Simulation summary

We ran HSE06-D3(BJ)//r2SCAN+rVV10 on the etch reaction CuCl2(s) + 2 NH3(g) → Cu(NH2)2(g) + 2 HCl(g) of CuCl<sub>2</sub> bulk phase (C2/m) (remark: only r2SCAN+rVV10 has a lab check's verdict) and found that its overall reaction energy per atom removed is 3.72 eV.

When the reaction Sn* + 4 F* + 3 SiH4(g) → Sn vacancy + SnH3F(g) + 3 SiH3F(g) at a top Sn atom (originally bonded to 6 F) on SnF4(001) (1.65 nm² cell) is calculated with ωB97M-V//r2SCAN+rVV10 (remark: r2SCAN+rVV10 missed its lab check on which materials etch), the overall reaction energy per atom removed is 1.71 eV.

We ran rev-vdW-DF2//r2SCAN+rVV10 on the reaction Hf* + 4 F* + 2 CH3OH(g) → HfF2(OCH3)2(g) + 2 HF(g) at the added Hf atom (originally bonded to 6 F) on HfF<sub>4</sub>(100) + 1 HfF<sub>4</sub> unit (1.52 nm² cell) (remark: r2SCAN+rVV10 missed its lab check on which materials etch) and found that its overall reaction energy per atom removed is 2.14 eV.

We ran r2SCAN+rVV10 on the etch reaction 1/2 Y2O3(s) + 3 HCl(g) + PEt3(g) → YCl3(PEt3)(g) + 1.5 H2O(g) of bulk Y2O3 (Ia-3) and found that its overall reaction energy per atom removed is -0.40 eV.

When the etch reaction ScF3(s) + CH3CN(g) → ScF3(CH3CN)(g) of ScF<sub>3</sub> bulk phase (Pm-3m) is calculated with RPBE//r2SCAN+rVV10 (remark: only r2SCAN+rVV10 has a lab check's verdict), the overall reaction energy per atom removed is 1.44 eV.

When the reaction Hf* + 4 F* + 2 Sn(acac)2(g) → Hf vacancy + HfF2(acac)2(g) + 2 SnF(acac)(g) at a top Hf atom (originally bonded to 6 F; already out on the surface, 6.3 Å from its lattice site) on fluorinated monoclinic HfO2(-111), with 18.3 F per nm² (in a rebuilt form of the surface, 1.31 nm² cell) is calculated with ωB97M-V//r2SCAN+rVV10 (remark: r2SCAN+rVV10 missed its lab check on which materials etch; the surface has many rebuilt forms, and lower ones may exist; the surface is metastable, as it has a lower form), the overall reaction energy per atom removed is 1.54 eV.

When the reaction Zr* + 4 F* + N2H4(g) → ZrF4(N2H4)(g) at the added Zr atom (originally bonded to 6 F) on β-ZrF<sub>4</sub>(100) with one additional formula unit of ZrF<sub>4</sub> (1.54 nm² cell) is calculated with RPBE//r2SCAN+rVV10 (remark: not checked against measurements), the overall reaction energy per atom removed is -0.86 eV.

We ran rev-vdW-DF2//r2SCAN+rVV10 on the etch reaction CuCl(s) + 2 SMe2(g) → CuCl(SMe2)2(g) of CuCl bulk phase (F-43m) (remark: only r2SCAN+rVV10 has a lab check's verdict) and found that its overall reaction energy per atom removed is -0.19 eV.

When the reaction Ga* + 3 HCl(g) + DME(g) → Ga vacancy holding 3 H + GaCl3(DME)(g) (DME = 1,2-dimethoxyethane) at a top Ga atom (originally bonded to 3 O) on bare (010) face of beta-phase Ga<sub>2</sub>O<sub>3</sub> (1.37 nm² cell) is calculated with ωB97M-V//r2SCAN+rVV10 (remark: not checked against measurements; the surface is metastable, as it has a lower form), the overall reaction energy per atom removed is -5.02 eV.

When the etch reaction 1/2 Al2O3(s) + 3 CH3SH(g) → Al(SCH3)3(g) + 1.5 H2O(g) of Al<sub>2</sub>O<sub>3</sub> bulk phase (R-3c) is calculated with rev-vdW-DF2//r2SCAN+rVV10 (remark: only r2SCAN+rVV10 has a lab check's verdict), the overall reaction energy per atom removed is 2.87 eV.

When the reaction Ga* + 3 F* + 3 iPrOH(g) → Ga vacancy + Ga(OiPr)3(g) + 3 HF(g) at a top Ga atom (originally bonded to 5 F) on GaF3(01-12) at its fivefold site (2.01 nm² cell) is calculated with ωB97M-V//r2SCAN+rVV10 (remark: r2SCAN+rVV10 missed its lab check on which materials etch), the overall reaction energy per atom removed is 5.20 eV.

We ran RPBE//r2SCAN+rVV10 on the etch reaction BaF2(s) + C2H6(g) → BaF(C2H5)(g) + HF(g) of BaF<sub>2</sub> bulk phase (Fm-3m) (remark: only r2SCAN+rVV10 has a lab check's verdict) and found that its overall reaction energy per atom removed is 5.69 eV.

We ran RPBE//r2SCAN+rVV10 on the reaction Ni* + 2 HCl(g) + 2 CO(g) → Ni vacancy holding 2 H + NiCl2(CO)2(g) at a top Ni atom (originally bonded to 5 O) on clean NiO(100) slab (1.38 nm² cell) (remark: not checked against measurements) and found that its overall reaction energy per atom removed is -1.74 eV.

When the etch reaction MgF2(s) + iPrOH(g) → MgF(OiPr)(g) + HF(g) of MgF<sub>2</sub> bulk phase (P42/mnm) is calculated with RPBE//r2SCAN+rVV10 (remark: only r2SCAN+rVV10 has a lab check's verdict), the overall reaction energy per atom removed is 3.75 eV.

When the etch reaction LaCl3(s) + PEt3(g) → LaCl3(PEt3)(g) of LaCl<sub>3</sub> bulk phase (P63/m) is calculated with RPBE//r2SCAN+rVV10 (remark: only r2SCAN+rVV10 has a lab check's verdict), the overall reaction energy per atom removed is 0.65 eV.

When the reaction Pb* + 2 F* + CO(g) → Pb vacancy + PbF2(CO)(g) at a top Pb atom (originally bonded to 7 F) on β-PbF<sub>2</sub> (111) surface (1.35 nm² cell) is calculated with rev-vdW-DF2//r2SCAN+rVV10 (remark: not checked against measurements; the vacancy's form may be peculiar to r2SCAN+rVV10), the overall reaction energy per atom removed is 3.13 eV.

We ran HSE06-D3(BJ)//r2SCAN+rVV10 on the reaction In* + 3 F* + NMe3(g) → In vacancy + InF3(NMe3)(g) at a top In atom (originally bonded to 3 O and 3 F) on F-terminated bixbyite In<sub>2</sub>O<sub>3</sub>(111) (3.4 F nm⁻²) (1.78 nm² cell) (remark: not checked against measurements) and found that its overall reaction energy per atom removed is 4.49 eV.

We ran ωB97M-V//r2SCAN+rVV10 on the reaction Al* + 3 F* + 2 SiBr4(g) → Al vacancy + AlFBr2(g) + 2 SiFBr3(g) at a top Al atom (originally bonded to 5 F) on α-AlF3(11-20) (1.39 nm² cell) (remark: r2SCAN+rVV10 missed its lab check on which materials etch) and found that its overall reaction energy per atom removed is 3.42 eV.

When the etch reaction LaF3(s) + PEt3(g) → LaF3(PEt3)(g) of LaF<sub>3</sub> bulk phase (P-3c1) is calculated with r2SCAN+rVV10, the overall reaction energy per atom removed is 3.60 eV.

When the reaction Co* + 2 Cl* + 2 HCOOH(g) → Co(HCOO)2(g) + 2 HCl(g) at the added Co atom (originally bonded to 4 Cl) on CoCl2(10-14) with one added CoCl2 unit (1.49 nm² cell) is calculated with RPBE//r2SCAN+rVV10 (remark: r2SCAN+rVV10 missed its lab check on which materials etch; its electronic state is in doubt), the overall reaction energy per atom removed is 1.06 eV.

We ran HSE06-D3(BJ)//r2SCAN+rVV10 on the reaction Zn* + 2 F* + 2 CH3OH(g) → Zn(OCH3)2(g) + 2 HF(g) at the added Zn atom (originally bonded to 5 F) on ZnF<sub>2</sub>(110) + 1 ZnF<sub>2</sub> unit (1.65 nm² cell) (remark: r2SCAN+rVV10 missed its lab check on which materials etch) and found that its overall reaction energy per atom removed is 2.93 eV.

We ran ωB97M-V//r2SCAN+rVV10 on the etch reaction ZnCl2(s) + Htfac(g) → ZnCl(tfac)(g) + HCl(g) (tfac = trifluoroacetylacetonate) of ZnCl<sub>2</sub> bulk phase (Pna21) (remark: only r2SCAN+rVV10 has a lab check's verdict) and found that its overall reaction energy per atom removed is 1.67 eV.

We ran r2SCAN+rVV10 on the reaction In* + 3 F* + THF(g) → In vacancy + InF3(THF)(g) at a top In atom (originally bonded to 6 F) on InF3(01-12) (1.17 nm² cell) (remark: not checked against measurements) and found that its overall reaction energy per atom removed is 3.67 eV.

When the etch reaction NiF2(s) + HI(g) → NiFI(g) + HF(g) of NiF<sub>2</sub> bulk phase (P42/mnm) is calculated with ωB97M-V//r2SCAN+rVV10 (remark: only r2SCAN+rVV10 has a lab check's verdict), the overall reaction energy per atom removed is 2.79 eV.